With r2SCAN+rVV10, we obtain for monoclinic Lu$_5$PtTe$_4$ (C2/m) a net moment of 0.0 μB per atom.
With r²SCAN, we obtain for monoclinic LiAg(SO$_4$)$_2$ (P2$_1$/c) a net moment of 0.0 μB per atom.
With r²SCAN, we obtain for rocksalt-derived Mg$_2$NbN$_3$ (C2/m) a net moment of 0.0 μB per atom.
Calculations on RbFeSe2 (I-4m2) with r2SCAN+rVV10 yield a net moment of 0.0 μB per atom.
With HSE, we obtain for Li4BN2(N3) (C2/m) a net moment of 0.0 μB per atom.
With GGA-PBEsol, we obtain for Rb2Na3(CN2)2(N3) (Fmmm) a net moment of 0.0 μB per atom.
With r²SCAN, we obtain for tetragonal K$_2$BeSiSe$_4$ (I$\bar{4}$2m) a net moment of 0.0 μB per atom.
With r2SCAN+rVV10, we obtain for tetragonal GaSbO$_4$ (I4$_1$md) a net moment of 0.0 μB per atom.
Calculations on tetragonal Na$_2$CuSbS$_4$ (I$\bar{4}$2m) with r²SCAN yield a net moment of 0.0 μB per atom.
Calculations on triclinic Ni$_3$CuP$_8$ (P$\bar{1}$) with r²SCAN yield a net moment of 0.0 μB per atom.
Calculations on cubic AgCl (F$\bar{4}$3m) with r2SCAN+rVV10 yield a net moment of 0.0 μB per atom.
Calculations on cubic PaN$_2$ (Fm$\bar{3}$m) with r²SCAN yield a net moment of 0.2 μB per atom.
Calculations on trigonal CaSi$_2$H$_4$I$_2$ (P3m1) with rev-vdW-DF2 yield a net moment of 0.0 μB per atom.
Calculations on tetragonal Nb$_4$CoP (P4/mcc) with r²SCAN yield a net moment of 0.0 μB per atom.
Calculations on tetragonal CaBe$_3$Zn (I4mm) with r²SCAN yield a net moment of 0.0 μB per atom.
Calculations on monoclinic TlCu$_3$Se$_2$ (C2/m) with r2SCAN+rVV10 yield a net moment of 0.0 μB per atom.
Calculations on tetragonal ordered NaIn$_{0.5}$Al$_{0.5}$Te$_2$ (I$\bar{4}$) with r2SCAN+rVV10 yield a net moment of 0.0 μB per atom.
Calculations on rhombohedral Pb$_3$Se$_2$Br$_2$ (R$\bar{3}$m) with optB86b-vdW yield a net moment of 0.0 μB per atom.
With r²SCAN, we obtain for orthorhombic MgGeO$_3$ (Pna2$_1$) a net moment of 0.0 μB per atom.
With r2SCAN+rVV10, we obtain for MgZrRu2 (Fm-3m) a net moment of 0.0 μB per atom.
With r2SCAN+D4, we obtain for monoclinic CuHS (P2/c) a net moment of 0.0 μB per atom.
Calculations on cubic Li$_2$TlPb (Fm$\bar{3}$m) with r²SCAN yield a net moment of 0.0 μB per atom.
With HSE, we obtain for AgBiOSe (P4/nmm) a net moment of 0.0 μB per atom.
With r2SCAN+rVV10, we obtain for rhombohedral Rb$_2$Tl$_2$BaV$_2$O$_8$ (R$\bar{3}$m) a net moment of 0.0 μB per atom.
With r²SCAN, we obtain for AgAlTe2 (I-42d) a net moment of 0.0 μB per atom.
With GGA-PBEsol, we obtain for trigonal Mg$_2$GaBi$_2$ (P$\bar{3}$m1) a net moment of 0.0 μB per atom.
Calculations on tetragonal BaNiSi$_3$ (I4mm) with r²SCAN yield a net moment of 0.0 μB per atom.
Calculations on orthorhombic CuSe with r2SCAN+rVV10 yield a net moment of 0.0 μB per atom.
Calculations on MgCuAs (P63mc) with r²SCAN yield a net moment of 0.0 μB per atom.
Calculations on monoclinic KC$_2$N$_3$ (C2/m) with HSE06+D3 yield a net moment of 0.0 μB per atom.
With r²SCAN, we obtain for orthorhombic NaCaAs (Pnma) a net moment of 0.0 μB per atom.
With r²SCAN, we obtain for hexagonal HfP (P$\bar{6}$m2) a net moment of 0.4 μB per atom.